DFT results

We ran r2SCAN meta-GGA on BiGaF6 [#148] and found that its lattice constant a is 5.265 Å, its lattice constant c is 14.53 Å, its density is 5.609 g/cm³ and its mean distance to the nearest neighbour is 1.940 Å.